Simulation summary

F-passivated Si(111) slab, one F per top Si atom, with 3.5 F per square nanometre adsorbed on it, reaction F(g) → F(surface), in-plane supercell area: 1.15 nm2; RPBE//r2SCAN+rVV10 (remark: r2SCAN+rVV10 missed its lab check on metals; a rebuilt layer, which a real surface needn't reach); cumulative average reaction energy up to this coverage, starting from zero: -4.36 eV
gaseous S(OH)(OEt), name: ethoxo(hydroxo)sulfur; binary-encounter-Bethe (BEB) theory on G0W0 levels//ωB97X-D3(BJ) (remark: not checked against measurements); total electron-impact ionization cross section at 70 eV: 12.9 Å²; total electron-impact ionization cross section at 100 eV: 12.8 Å²; total electron-impact ionization cross section at 200 eV: 10.4 Å²; total electron-impact ionization cross section at 500 eV: 6.18 Å²; total electron-impact ionization cross section at 1000 eV: 3.77 Å²